hybrid DFT (HSE06) predicts that interstitial Mg in wurtzite BeO [P63mc] (remark: this charge state isn't settled) has a nearest-neighbor Mg-O distance (charge state -4) of 1.89 Å.
DFT (r2SCAN) predicts that Mg incorporated on the Sn sublattice in tetragonal rutile tin(IV) oxide (remark: this charge state isn't settled) has a nearest-neighbor Mg-O distance (charge state +2) of 1.91 Å, a Δr(Mg) from the lattice site, q = +2 of 0.30 Å, a nearest-neighbor Mg-O distance (charge state +1) of 1.93 Å, a Δr(Mg) from the lattice site, q = +1 of 0.28 Å, a nearest-neighbor Mg-O distance (charge state -1) of 2.06 Å and a Δr(Mg) from the lattice site, q = -1 of 0.00 Å.
hybrid DFT (HSE06) predicts that Mg in an interstitial position in tetragonal zirconium(IV) oxide has a nearest-neighbor Mg-O distance (charge state +2) of 1.98 Å and a nearest-neighbor Mg-O distance (charge state +1) of 1.97 Å.
DFT (r2SCAN) predicts that Mg in an interstitial position in bixbyite scandium sesquioxide (remark: this charge state isn't settled) has a nearest-neighbor Mg-O distance (charge state -2) of 2.01 Å, a nearest-neighbor Mg-O distance (charge state -3) of 2.00 Å and a nearest-neighbor Mg-O distance (charge state -4) of 2.00 Å.